DFT results

Within PBEsol, random substitution of carbon by fluorine in WC in #187 (c = 11.8/100 per lattice site, or 24% relative to C sites only) (remark: many defects may have changed form on relaxing) is found to have a typical nearest-neighbour F–F separation of 2.34 angstrom, a typical distance d(F–C) to the closest C atom of 2.66 angstrom, a typical distance d(F–W) to the closest W atom of 2.10 angstrom, a typical nearest-neighbour C–C separation of 2.86 angstrom, a typical distance d(C–W) to the closest W atom of 2.14 angstrom and a typical nearest-neighbour W–W separation of 2.76 angstrom.